## Ca3SiO5 (space group P-43m), on the lattice of Ca3GeO5
DD-RSH-CAM results
theoretical band-gap energy: 6.52 eV

## Ba2STe (space group R-3m)
M06-SX results
theoretical band-gap energy: 2.26 eV

## VWCSi (space group Pmm2)
PBEsol+DMFT results
theoretical band-gap energy: 0.00 eV

## Al5P4As (space group I-4m2), at 2 GPa
revTPSS results
theoretical band-gap energy: 1.45 eV

## Mg2Zn3Se4Te (space group Imm2), at 2 GPa
AK13 results
theoretical band-gap energy: 2.97 eV

## RbHgScF6 (space group P312), +1.2% uniaxial strain along [11-20]
hybrid DFT (HSE06) results
theoretical band-gap energy: 5.40 eV

## AlPtV6 (space group Pm-3)
DFT (r2SCAN) results
theoretical band-gap energy: 0.00 eV

## ScSbNi2O6 (space group R3)
evGW0@r2SCAN results
remark: not the ground state; doubtful: the step to a band edge, which was taken from another method's bands, may not hold here
theoretical band-gap energy: 4.24 eV

## γ-Si3N4 (space group Fd-3m)
hybrid DFT (HSE06) results
theoretical band-gap energy: 4.79 eV
experiment: band gap 5.05 eV (γ, spinel, direct)

## Zn4MgSSe4 (space group R3m)
hybrid DFT (HSE06) results
theoretical band-gap energy: 2.59 eV

## Zn2MgS3 (space group P3m1), on the lattice of MgCd2S3
DFT (r2SCAN) results
theoretical band-gap energy: 2.19 eV

## MoTiS4 (space group R3m), -0.8% uniaxial strain along [1-100]
HSE06+D3(BJ) results
theoretical band-gap energy: 0.00 eV

## CdInAsS (space group R3m), -0.75% uniaxial strain along [0001]
DFT (PBEsol) results
remark: doubtful: the gap is so narrow that the bands may be crossed or inverted
theoretical band-gap energy: 0.05 eV

## GeSiO4 (space group Cmmm)
LAK results
theoretical band-gap energy: 4.01 eV

## ZnMg3Se3Te (space group Pm)
DFT (r2SCAN) results
theoretical band-gap energy: 2.57 eV

## AsOF (space group P21)
rVV10 results
theoretical band-gap energy: 3.60 eV

## Sn5GeSi3C (space group Cm), -1.5% biaxial strain in the (001) plane
hybrid DFT (HSE06) results
theoretical band-gap energy: 0.00 eV

## Ni10SnMn (space group C2/m)
optB86b-vdW results
theoretical band-gap energy: 0.00 eV

## GaAlIn2SbAs3 (space group Cm)
HSEsol+SOC results
theoretical band-gap energy: 0.45 eV

## TiS2 (space group I4/m)
BEEF-vdW results
theoretical band-gap energy: 0.36 eV
experiment: TiS2 (C6, P-3m1): optical gap 0.7 eV (298 K, Ti1+xS2, x near 0)

## Zn2IrTi (space group F-43m)
hybrid DFT (HSE06) results
theoretical band-gap energy: 0.00 eV

## GeSiS2Se2 (space group C2)
r2SCAN0 results
theoretical band-gap energy: 3.76 eV

## Si (space group P2_1/m), at 8 GPa
r2SCAN0 results
theoretical band-gap energy: 1.49 eV
experiment: Si (diamond structure, Fd-3m) at ambient pressure: band gap 1.12 eV

## ZnS (space group P3m1), +2% biaxial strain in the (10-10) plane
DD-r2SCANH results
theoretical band-gap energy: 3.68 eV
experiment: unstrained ZnS (β, zincblende, F-43m): band gap 3.84 eV

## Li4Cs2Br5Cl (space group I-42m), +2.4% shear strain between [100] and [001]
GLLB-SC results
theoretical band-gap energy: 8.37 eV

## GaCdSc (space group P-6m2)
DFT (r2SCAN) results
theoretical band-gap energy: 0.00 eV

## Y2Sb (space group P4/nmm)
HISS results
theoretical band-gap energy: 0.00 eV

## Cu2Pt3 (space group R-3m), at 12 GPa
hybrid DFT (HSE06) results
theoretical band-gap energy: 0.00 eV

## CoN (space group F-43m), -3% uniaxial strain along [110]
PBEsol+DMFT results
theoretical band-gap energy: 0.00 eV

## Cd2Zn3S2Te3 (space group R3m), +2.4% biaxial strain in the (0001) plane
hybrid DFT (HSE06) results
theoretical band-gap energy: 1.10 eV

## BiLaNa2TeS3 (space group Pm)
r2SCAN0 results
theoretical band-gap energy: 3.25 eV

## In2CdSiN4 (space group I-42m)
hybrid DFT (HSE06) results
theoretical band-gap energy: 1.58 eV